DFT results

| compound | space group | functional | result |
|---|---|---|---|
| ordered Rb0.5Cs0.5ZnAs0.5P0.5 | C2/m | DFT-HSE06 | mean distance from P to its 3 nearest neighbours 2.382 Å; mean distance from As to its 3 nearest neighbours 2.464 Å |
| ordered CaAuAs0.25P0.75 | Fmm2 | DFT-r2SCAN | mean distance from P to its 3 nearest neighbours 2.423 Å |
| ordered CaGe2As1.5P0.5 | Pm | rVV10 | mean distance from P to its 3 nearest neighbours 2.573 Å; mean distance from As to its 3 nearest neighbours 2.641 Å |
| NaPS2 | Cc | DFT-r2SCAN | mean distance from P to its 3 nearest neighbours 2.151 Å |
| ordered CaGe2As0.5P1.5 | Pm | rVV10 | mean distance from P to its 3 nearest neighbours 2.555 Å; mean distance from As to its 3 nearest neighbours 2.620 Å |